{"formula": "Cl on O's site in amorphous In-Ga-Zn oxide (In:Ga:Zn = 2:1:2)", "case": "mean over sites", "xc": "r²SCAN", "remark": "a learned potential made the glass; not checked against measurements", "reaction energy of filling the O vacancy (negative if favourable) (from ½Cl2, charge 0 when empty and +1 when filled, Fermi level at the conduction band minimum) [eV]": -2.13, "reaction energy of filling the O vacancy (negative if favourable) (from ½Cl2, charge +2 when empty and +1 when filled, Fermi level at the conduction band minimum) [eV]": -1.96}
{"formula": "clean Ru(0001) surface", "case": "reaction SiMe3(NEt2) → SiMe3* + NEt2* (SiMe3(NEt2) = (diethylamino)trimethylsilane), 1.01 nm² cell", "xc": "optB88-vdW//r2SCAN+rVV10", "remark": "not checked against measurements", "reaction energy (from the separated reactants to the adsorbed products) [eV]": -1.73}
{"formula": "C14 Laves phase Na₂Ba", "case": "r2SCAN structure", "xc": "LAK", "remark": "a lower, magnetic state may exist", "product ρλ of resistivity and mean free path (constant mean free path, along a) [×10⁻¹⁶ Ω m²]": 32.1, "product ρλ of resistivity and mean free path (constant mean free path, along c) [×10⁻¹⁶ Ω m²]": 58.3, "product ρλ of resistivity and mean free path (constant mean free path, from the conductivity's mean over directions) [×10⁻¹⁶ Ω m²]": 37.8}
{"formula": "loss of one Cl atom from adsorbed AlCl₂ to the Mo(111) surface, leaving AlCl* and Cl*", "xc": "optB88-vdW//rev-vdW-DF2", "remark": "this method puts whole depositions too far uphill", "reaction energy (each species adsorbed separately) [eV]": -0.27}
{"formula": "α-silicon nitride", "case": "Asᵢ", "xc": "r²SCAN", "Bader charge of the As atom (defect charge -3) [e]": -1.61}
{"formula": "a-In–Ga–Zn–O with cation ratio In:Ga:Zn = 2:1:1", "case": "O atom (bonded to 2 In and 1 Ga; to 3 In and 1 Ga without the defect; 3.72 Å from the defect) at an O vacancy (charge +2; the missing O was bonded to 3 In and 1 Zn; nearest metals Zn at 2.1 Å, In at 2.2 Å, In at 2.8 Å, In at 2.9 Å and Ga at 3.1 Å)", "xc": "HSE06 on r2SCAN geometries", "remark": "such values missed their lab check; a learned potential made the glass; includes a lasting rearrangement of the glass", "quadrupole coupling C_Q of ¹⁷O [MHz]": 4.24}
{"formula": "two-atom system of uncharged Hg and Pb in free space", "case": "lowest electronic state found, relative to the separate atoms", "xc": "scalar-relativistic LDA", "remark": "not checked against measurements; lacks spin-orbit coupling, which matters here", "interaction energy (2 Å apart) [eV]": 4.322, "interaction energy (2.2 Å apart) [eV]": 0.978, "interaction energy (2.4 Å apart) [eV]": -0.350, "interaction energy (2.6 Å apart) [eV]": -0.791, "interaction energy (2.8 Å apart) [eV]": -0.849}
{"formula": "F interstitial in amorphous InGaZnO₄", "case": "at a site where it rests at charge -1 as a fluoride ion, with F bonded to Zn at 2.11 Å, In at 2.25 Å, In at 2.26 Å, Fermi level at the conduction band minimum, against ½F2", "xc": "HSE", "remark": "a learned potential made the glass; not checked against measurements; one site in one model", "formation energy (charge -1) [eV]": -2.93}
{"formula": "hafnium oxide", "sg": "No. 29", "case": "Cu diffusing interstitially, path: the lowest for long-range travel along one line, charge +2", "xc": "r²SCAN", "remark": "the supercell may bias an open shell's anisotropy; not checked against measurements", "migration barrier at a hydrostatic volume change of -1.5% [eV]": 1.941, "migration barrier at a hydrostatic volume change of +1.5% [eV]": 1.846, "migration barrier at -2% biaxial strain in the (001) plane [eV]": 1.980, "migration barrier at +2% biaxial strain in the (001) plane [eV]": 1.842, "migration barrier at -1% strain under uniaxial stress along [100] [eV]": 1.910, "migration barrier at +1% strain under uniaxial stress along [100] [eV]": 1.874}
{"formula": "the gas-phase reaction Al(C2H5)2(EtCp) → Al(C2H5)(EtCp) + C2H5", "xc": "a collision-limit estimate on CCSD(T)//PBE0-D3(BJ) with Lindemann falloff", "remark": "not checked against measurements", "log10 of an upper bound on the rate constant in s⁻¹ (300 °C, in 100 Pa of N2)": -7.0}
{"formula": "organosilica glass (SiCOH) with Si:CH3 = 3:2 (model composition Si₂₇C₁₈O₄₅H₅₄)", "case": "reaction Si-CH3 + H2O → Si-OH + CH4 of one molecule with one Si-CH3 bond, at one 1.84 Å bond picked for a low product, with the attacked Si bonded to 3 O and 1 C, and the leaving C to 3 H and 1 Si at angles of 107°, 112° and 113° to the bond, at the transition state", "xc": "r2SCAN+rVV10", "remark": "the glass is a bond-switching model", "Bader charge of the attacked Si [e]": 3.20, "Bader charge of the leaving C [e]": -0.67, "Bader charge of the molecule's O [e]": -1.36, "Bader charge of the transferred H [e]": 0.42}
{"formula": "the gas-phase ion-pair formation e⁻ + CuCl(NH2) → CuCl⁺ + NH2⁻ + e⁻", "xc": "PBE0-D3(BJ)//ωB97X-D3(BJ)", "remark": "not checked against measurements; the double hybrid and the other functionals disagree", "thermochemical threshold energy at 0 K [eV]": 11.83}
{"formula": "gaseous Ru(C4H6)(CO)", "case": "name: (butadiene)(carbonyl)ruthenium", "xc": "r2SCAN-D4//ωB97X-D3(BJ)", "remark": "not checked against measurements", "vertical ionization energy [eV]": 7.59, "adiabatic ionization energy [eV]": 7.11, "vertical electron affinity [eV]": 0.64, "adiabatic electron affinity [eV]": 1.01, "anion vertical detachment energy [eV]": 1.20}
{"formula": "Si(111), with one H on each top Si atom", "case": "band of the wag of CH2 bonded to C and N (3 modes per cell) at the reacting site after the step Si-H* + Hf(NEtMe)4 → Si-Hf(NEtMe)3* + HNEtMe, 1.2 nm² cell", "xc": "r2SCAN+rVV10", "remark": "the product may have lower forms", "share of the named motion in the band [%]": 72}
{"formula": "amorphous In-Ga-Zn oxide (In:Ga:Zn = 1:2:1)", "case": "O atom (neighbours Ga at 1.82 Å (which has 4 O), Zn at 2.01 Å (5 O), In at 2.10 Å (6 O)), defect-free, quenched sample 3, 1 eV broadening, energy scale calibrated to ZnO's measured peak", "xc": "r2SCAN with a full core hole", "remark": "not checked against measurements; a learned potential made the glass", "peak cross-section of the O K-edge absorption (1st of 3 peaks) [Mb]": 0.85, "peak cross-section of the O K-edge absorption (2nd of 3 peaks) [Mb]": 0.87, "peak cross-section of the O K-edge absorption (3rd of 3 peaks) [Mb]": 0.81}
{"formula": "HfF₄(100) facet", "case": "ligand transfer F* + SiCl4 → Cl* + SiFCl3, which hands Cl to a top Hf atom (originally bonded to 6 F), 1.52 nm² cell", "xc": "transition-state theory on rev-vdW-DF2//r2SCAN+rVV10", "remark": "r2SCAN+rVV10 missed its lab check on barriers", "log10 of the rate of crossing the barrier in s⁻¹ (from the gas at 1 Torr, per free site, 150 °C)": -5.5, "log10 of the rate of crossing the barrier in s⁻¹ (from the gas at 1 Torr, per free site, 250 °C)": -4.4, "log10 of the rate of crossing the barrier in s⁻¹ (from the gas at 1 Torr, per free site, 350 °C)": -3.6, "log10 of the rate constant of crossing the barrier in s⁻¹ (from the adsorbed state, 150 °C)": 2.3, "log10 of the rate constant of crossing the barrier in s⁻¹ (from the adsorbed state, 250 °C)": 4.1, "log10 of the rate constant of crossing the barrier in s⁻¹ (from the adsorbed state, 350 °C)": 5.3}
{"formula": "gaseous Te(tBu)2", "case": "name: bis(tert-butyl)tellurium", "xc": "ωB97M-V//ωB97X-D3(BJ)", "change in the cation's energy on relaxing from the neutral's geometry [eV]": -0.07}
{"formula": "amorphous In-Ga-Zn oxide (In:Ga:Zn = 1:3:2)", "case": "Ga atom (bonded to 4 O at 1.82 to 1.86 Å) (the higher in coupling of 2 such), defect-free, quenched sample 4", "xc": "r2SCAN with semicore states", "remark": "such values missed their lab check; a learned potential made the glass", "quadrupole coupling C_Q of ⁷¹Ga [MHz]": 14.6}
{"formula": "LaPtSi₂ (lanthanum platinum silicide)", "sg": "No. 63", "case": "r2SCAN structure, axes c < a < b", "xc": "r²SCAN", "mean Fermi velocity [×10⁵ m/s]": 7.31}
{"formula": "Au2Be", "sg": "I4/mmm", "xc": "GGA-PBEsol", "remark": "not checked against measurements", "Fermi surface area summed over both spins [Å⁻²]": 35.4, "mean Fermi velocity [×10⁵ m/s]": 12.8, "density of states at the Fermi level [states/(eV atom)]": 0.244}
{"formula": "gas-phase dissociative ionization e⁻ + In(O)Me → InMe + O⁺ + 2 e⁻", "xc": "PBE0-D3(BJ)//ωB97X-D3(BJ)", "remark": "not checked against measurements", "thermochemical threshold energy at 0 K [eV]": 17.12}
{"formula": "gas-phase silylation TiCpCl3 + Si2H6 → Ti(SiH3)CpCl2 + SiH3Cl", "xc": "ωB97X-D3(BJ)", "Ti-Cl distance (reacting bond in the first reactant) [Å]": 2.21, "Ti-Cl Mayer bond order (reacting bond in the first reactant)": 1.14, "Hirshfeld charge on the Ti in the first reactant [e]": 0.35, "Si-Si distance (reacting bond in the second reactant) [Å]": 2.33, "Si-Si Mayer bond order (reacting bond in the second reactant)": 0.95, "Hirshfeld charge on the Si at the reaction site in the second reactant [e]": 0.2}
{"formula": "tetragonal lead titanate", "sg": "No. 99", "case": "Sn_Ti", "xc": "r²SCAN", "remark": "this charge state isn't settled", "distance from the Sn atom to its nearest neighbour, O (charge +2) [Å]": 2.01, "displacement of the Sn atom from the lattice site (charge +2) [Å]": 0.19}
{"formula": "gaseous CH3C(O)OC(CH3)2", "xc": "ωB97M-V//ωB97X-D3(BJ)", "remark": "not checked against measurements", "adiabatic electron affinity [eV]": 0.54}